formula  case  functional  remark  result
amorphous In-Ga oxide (In:Ga = 1:2)  Ga atom (bonded to 4 O at 1.81 to 1.93 Å), defect-free, quenched sample 8  r2SCAN with semicore states  such values missed their lab check; a learned potential made the glass  quadrupole coupling C_Q of ⁷¹Ga -28.6 MHz
interfacial Si dangling bond with two Si and one Ge neighbours at SiO2 on Si0.5Ge0.5(001) coherently strained to Si  0.8 Å into the Si0.5Ge0.5 from interface 2, total charge +1, reaction: Si-H + H on an anion → bare Si + H2  HSE06  one path at one site in one model; the H2 is bound to the site; the reactants have a lower arrangement; this method missed its lab check  energy of the initial state relative to the neutral dangling bond alone, H2 in the gas and a hole at the valence edge of Si0.5Ge0.5 0.58 eV
CuCl(110)  ligand transfer Cl* + Ga(CH3)3 → CH3* + GaCl(CH3)2, which hands CH3 to a top Cu atom (originally bonded to 3 Cl), 1.60 nm² cell  r2SCAN+rVV10  not checked against measurements; other bonds change too; the product has a lower form; the whole slab distorted, so it may not be the real surface  reaction energy (from the separated reactants to the separated products) 0.81 eV; desorption energy of the gaseous product 1.31 eV
Si0.5Ge0.5(100)-(2×1), with one H on each dimer atom  band of the Ge-H stretch of GeH bonded to three Si (one mode per cell) at the reacting site before the step Si-H* + Hf(NEtMe)4 → Si-Hf(NEtMe)3* + HNEtMe, 1.2 nm² cell  PBEsol  one random arrangement of the alloy  harmonic wavenumber 2010 cm-1
bare NbN(100)  recoil ejection of Nb from the surface, kick along the outward normal to the Nb atom, which has 5 Nb-N bonds to the surface and lies 0.35 Å below the highest atom, 0.78 nm² cell at 0 K  PBEsol on r2SCAN geometries  not checked against measurements  frozen-atom removal energy (to take neutral Nb far away with every atom frozen) 10.52 eV
bare Ti(0001)  surface Ti atom (bonded to 2 H and 9 Ti, and to C of the adsorbate; 0.2 Å above the adsorbate-free surface's top heavy atom; one of 2 alike) beside reacted SiMe3(NHSiMe3) (split into C6H12NSi2 (on Ti) and 7 × H (on Ti)), coverage 0.84 per nm²  r2SCAN ΔSCF on r2SCAN+rVV10 geometries  its lab check passed, but had no case like this; other products may be lower  core-level Ti 2p3/2 binding energy (from the Fermi level, calibrated to one measured line) 453.96 eV; core-level Ti 2p3/2 binding-energy shift (relative to the substrate's own line) 0.23 eV; initial-state part of the Ti 2p3/2 shift (relative to the substrate's own line) 0.29 eV; final-state (screening) part of the Ti 2p3/2 shift (relative to the substrate's own line) -0.06 eV
freestanding (10-10)-oriented α-Ga2O3 (corundum structure, R-3c) film 10 cation layers thick  5.0 x 5.0 x 13.4 Å reference cell for hkl, uncovered surfaces  one-shot HSE06 on r2SCAN+rVV10 orbitals and geometries  not checked against measurements; the k-mesh can miss a band edge  ionisation energy (mean of both faces) 8.14 eV; electron affinity (mean of both faces) 4.24 eV; computed band gap (counting any surface states) 3.9 eV
the reaction SiCl2(CH3)2* → SiCl2CH3* + CH3* on Ni(111)  -  harmonic transition-state theory on RPBE//rev-vdW-DF2  only an estimate, as no saddle converged; further bonds break past the saddle  log10 of the backward rate constant in s⁻¹ (300 °C, per site at unit coverages) 0.0; log10 of the reaction probability per collision from the gas (300 °C) -20.4